When Zn2Sn2SbP3 in C2 is calculated with r²SCAN + SOC (remark: The undoped crystal's own electrons and holes change the coefficient by 10 μV/K or more up to 10¹⁸ per cm³ at 900 K, and the second set's often at heavier doping and lower temperature too. Those values hang on the gap, and on giving electrons and holes the same relaxation time. r2SCAN usually makes a gap too narrow. HSE06 gives these bands a gap of 1.00 eV), the undoped electrical conductivity over relaxation time at 600 K is 0.0048 ×10¹⁸ per Ω m s and the undoped electrical conductivity over relaxation time at 900 K is 0.083 ×10¹⁸ per Ω m s.
When CB electrons in Ag3Bi3SnSe8 in No. 166 is calculated with HSE06 + SOC, the maximum PF/τ at 300 K with a Seebeck coefficient of at least 100 μV/K in magnitude is 10 ×10¹⁰ W/(m K² s).
We ran r²SCAN+U on Ca3CoScO6 in No. 167 and found that its F_vib(50 K) is 66 meV per atom, its F_vib(100 K) is 65 meV per atom, its F_vib(200 K) is 58 meV per atom, its F_vib(298 K) is 44 meV per atom, its F_vib(600 K) is -37 meV per atom and its F_vib(1000 K) is -199 meV per atom.
When CrV(PO4)2F2 in No. 2 (600 K) is calculated with r²SCAN+U, the force from third-order IFCs as % of that from second-order IFCs at classical thermal displacements is 21, the percentage of the inverse lifetime of heat-carrying phonons due to four-phonon collisions is 13 and the off-diagonal contribution to lattice thermal conductivity in percent is 14.